Within r2SCAN meta-GGA, a neutral Cu vacancy in Hf5Ir2Cu3AlSn4 [C2] is found to have a change in net magnetic moment per vacancy of 0.00 Bohr magnetons.
A neutral Se vacancy (VSe) in KLa$_{2}$AlSe$_{5}$ [I4/mcm, #140] was studied in r2SCAN meta-GGA (remark: unsure), where its change in net magnetic moment per vacancy equals 0.00 Bohr magnetons.
A neutral O vacancy in Sr2Nb2O7 [Cmc21] was studied in r2SCAN meta-GGA, where its change in net magnetic moment per vacancy equals 0.77 Bohr magnetons.
A neutral Se vacancy (VSe) in Cu$_{3}$HfSe$_{4}$ [P$\bar{4}$3m, #215] was studied in r2SCAN meta-GGA, where its change in net magnetic moment per vacancy equals 0.00 Bohr magnetons.